Calculated properties

| Crystal | Space group | Theory | Result |
|---|---|---|---|
| KAtO3 | R3m | r²SCAN shifted to the HSE06 gap + SOC | ordinary refractive index at 589 nm 2.68; refractive index at 589 nm for light polarized along c 2.41 |
| SrSc4Cu5 | P4/mmm | DFT-r2SCAN | hyperbolic bandwidth 0.00 eV; mean imaginary part of the interband dielectric function from 800 to 2500 nm 27 |
| Zr2BeAs | P21/m | DFT-r2SCAN | imaginary dielectric function ε2 (interband only) at 0.5 eV 28; imaginary dielectric function ε2 (interband only) at 0.75 eV 20; imaginary dielectric function ε2 (interband only) at 1 eV 18; imaginary dielectric function ε2 (interband only) at 1.25 eV 18; imaginary dielectric function ε2 (interband only) at 1.5 eV 20; imaginary dielectric function ε2 (interband only) at 2 eV 16 |
| ZrPt9Zn2 | P4/mmm | DFT-r2SCAN | formation energy from the elements -0.6 eV per atom |
| Pd3GeBi2 | Cmc21 | DFT-r2SCAN | average QTAIM atomic volume of Pd 18.7 Å³; average QTAIM atomic volume of Ge 15.8 Å³; average QTAIM atomic volume of Bi 25.0 Å³ |
| Au8Zn | I4/mmm | DFT-r2SCAN | occupation n_5d per Au atom 9.8; centre of gravity of the occupied Au 5d states with respect to the Fermi energy -4.47 eV; occupation n_3d per Zn atom 10; centre of gravity of the occupied Zn 3d states with respect to the Fermi energy -7.81 eV |
| LiBaDyTe3 | Cmcm | r²SCAN+rVV10 | me* (DOS) 0.47 m_e; NC (300 K) 8e+18 cm⁻³; E_CB2 − E_CB1 0.47 eV; hole effective mass 0.52 m_e; hole DOS effective mass 0.65 m_e; effective density of states in the valence band at 300 K 1.3e+19 cm⁻³ |
| KMnSnCl5 | C2/c | r²SCAN+U+rVV10 | ⟨μ_spin(Mn)⟩ including induced moments 5 Bohr magnetons |